DFT results

HSE06, as a correction to r2SCAN+rVV10 run on CuBe2GaS4 (I-4), (102) surface finished: ionization energy (HSE06) = 6.45 eV, HSE06 electron affinity of the most stable surface = 3.05 eV
DFT (r2SCAN) run on LaCu2Si2 (I4/mmm) finished: shear modulus of elasticity = 72.6 GPa, elastic modulus = 179 GPa
r2SCAN+U+rVV10 run on chromium dioxide (Pnma), (610) surface finished: work function φ = 6.5 eV
r2SCAN+rVV10 run on Cs2BaP2O7 (P2_1/c), (100) surface finished: electron affinity at the semilocal level = 0.07 eV, E_vac − E_VBM (semilocal DFT) = 5.54 eV
DFT (r2SCAN) run on Nb2WMo2 (Cmcm), (010) surface (remark: on (010), with the saddle 0.37 eV below the gas) finished: r2SCAN activation energy for H2O dissociation from the gas phase = 0.00 eV
DFT (r2SCAN) run on Ac4Pt3Te (Amm2), (100) surface finished: specific surface energy = 0.6 J/m^2
r2SCAN+rVV10 run on Ga5Sb3Te3 (Pmm2) finished: volumetric mass density = 5.53 g cm⁻³, formation energy with respect to competing phases = 24 meV/atom, crystal binding energy relative to isolated atoms = 3.10 eV/atom
a learned potential (on structures that it relaxed and DFT didn't) run on LaHf2N3 (P-3m1), ion: N, by: vacancy, directions: 1 finished: MLIP migration energy for vacancy-mediated N diffusion along the most favorable pathway = 3.43 eV
r2SCAN+rVV10 run on zirconium pentatelluride (Cmcm) finished: specific surface energy of the easiest face in its most favourable termination = 0.14 J/m^2, work function Φ for the most stable facet and termination = 4.43 eV
r2SCAN, for its lowest face run on HoPdGa4 (Cmcm) finished: E_surf = 0.97 J/m^2, work function Φ = 4.26 eV
DFT (r2SCAN) run on Ca3Ga11 (Immm) finished: average volume per atom = 20 A^3/atom
RPBE run on NaCo2Ga3 (Cmcm), (100) surface finished: N adsorption energy (RPBE) = 0.53 eV
the study of a defect (r2SCAN+rVV10, along one configuration coordinate) run on Cu3Ga3Te4Se2 (C2), Ni atom occupying a Cu lattice site finished: width of the acceptor-related luminescence band at room temperature = 0.11 eV
DFT (r2SCAN) run on Zr15WSi16 (Cm), single tungsten impurity atom finished: dopant solution energy = 0.67 eV, dopant solution enthalpy ΔH_sol at the solid solubility limit = 1.19 eV, solute misfit volume ΔV = -9.2 Å3, Eb (solute–vacancy) = 0.38 eV
hybrid DFT (HSE06) run on Tl3BiCl6 (P42/m) finished: calculated Eg (direct) = 3.69 eV
DFT (r2SCAN) run on SrSCl (Cmce) finished: magnetization M = 0.0 μB per atom
r2SCAN+rVV10 run on Ga8BiSb7 (F-43m) finished: volumetric mass density = 5.84 g cm⁻³, formation energy with respect to competing phases = 4 meV/atom, crystal binding energy relative to isolated atoms = 3.08 eV/atom
r2SCAN+rVV10 run on Bi7MoSb24S48 (Cm) finished: shear modulus of elasticity = 16 GPa, elastic modulus = 41 GPa
HSE06+TS (on r2SCAN+D4's structures) run on ZnN2H4Te (P2_1), scheme: MBD-FI, parts: layers finished: HSE06 exfoliation energy E_exf with TS dispersion correction = 26.5 meV/Å²
DFT (r2SCAN) run on Ca3Pd2Cu (Pnma), (100) surface finished: specific surface energy = 0.8 J/m^2
DFT (r2SCAN) run on orthorhombic nickel germanide (Pnma), (210) surface, without spin polarization finished: work function φ = 5.0 eV
hybrid DFT (HSE06) run on SiAs4Se8 (P-4) finished: calculated band gap = 1.8 eV
DFT (r2SCAN) run on Zr3C2 (C2/m) finished: calculated band gap = 0.0 eV
r2SCAN+U run on SrV3O8 (C2/m) finished: enthalpy of formation = -2.6 eV/atom
DFT (PBEsol) run on La3AgSn3 (C2/m) finished: volumetric mass density = 7.34 g cm⁻³, formation energy with respect to competing phases = 22 meV/atom, total density of states (TDOS) at EF = 0.57 per eV per atom
DFT (r2SCAN) run on Zr2ZnIn3 (I41md) finished: B0 = 96 GPa
DFT (r2SCAN) run on Hf2ZnAl5 (Pbam), (010) surface finished: specific surface energy = 1.7 J/m^2
r2SCAN+rVV10 run on Rb2NiO2 (I4/mmm), (001) surface (remark: about 1.0 eV more on a face of like energy) finished: electron affinity at the semilocal level = 1.26 eV, E_vac − E_VBM (semilocal DFT) = 3.27 eV
DFT (r2SCAN) run on YThN2 (P4/mmm) finished: elongation of the Wulff shape = 1.08, equilibrium morphology flatness = 1, surface area fraction of the dominant form on the equilibrium crystal shape = 62 %, weighted surface energy of the Wulff shape = 1.20 J/m^2, E_form (5 nm NP) = -1.648 eV/atom, degree of sphericity of the equilibrium crystal habit = 0.84
DFT (r2SCAN) run on ordered ZnTe0.5S0.5 (Cm), (40-1) surface (remark: may be polar) finished: specific surface energy = 0.5 J/m^2
DFT (r2SCAN) run on Dy11S16 (P2_12_12) finished: enthalpy of formation = -2.4 eV/atom
hybrid DFT (HSE06) run on CuHgInTe3 (C2221) finished: calculated Eg (direct) = 0.65 eV